When a Si₂Ge≡Ge• centre near the SiO₂/relaxed Si₀.₅Ge₀.₅(001) interface (0.5 Å into the Si0.5Ge0.5 from interface 2, total charge 0, reaction: Ge-H + HCl → Ge-Cl + H2) is calculated with HSE06 hybrid DFT (remark: one path at one site in one model; not checked against measurements), the energy of the transition state relative to the neutral passivated site alone and HCl in the gas is 1.91 eV, the energy of the final state relative to the neutral passivated site alone and HCl in the gas is 0.77 eV and the reaction energy from separated reactants to separated products is 0.06 eV.